DFT results

InP (indium monophosphide) (F$\bar{4}$3m), periodically ordered alloy containing 1 Mn_In per 8 In lattice sites, In$_{7}$MnP$_{8}$ (F$\bar{4}$3m), uncharged cell, stretched in the [111] direction with all other strains free to relax | r2SCAN | shortest Mn–P bond length at peak stress among bonds present in the unstrained crystal 2.47 angstrom | largest separation of initially neighbouring manganese and phosphorus atoms at the highest stress reached 2.86 angstrom | shortest In–P bond length at peak stress among bonds present in the unstrained crystal 2.56 angstrom | largest separation of initially neighbouring indium and phosphorus atoms at the highest stress reached 2.93 angstrom